Simulation summary

CuHfSn (P63mc) was studied in G0W0 from r²SCAN, where its G0W0 quasiparticle lifetime of electrons 2 eV above the Fermi level equals 5.7 fs, its electron IMFP at 2 eV (G0W0) equals 2.4 nm, its electron IMFP at 5 eV (G0W0) equals 0.9 nm, its G0W0 quasiparticle lifetime of holes 2 eV below the Fermi level equals 9.3 fs and its hole λ_inel (2 eV, G₀W₀) equals 4.1 nm.

Within G0W0 from r²SCAN, OsGe2 (C2/m) (start: r²SCAN) is found to have a G0W0 quasiparticle lifetime of electrons 2 eV above the Fermi level of 16.4 fs, an electron IMFP at 2 eV (G0W0) of 8.0 nm, a G0W0 quasiparticle lifetime of holes 2 eV below the Fermi level of 19.7 fs, a hole λ_inel (2 eV, G₀W₀) of 6.4 nm and an electron IMFP at 5 eV (G0W0) of 2.5 nm.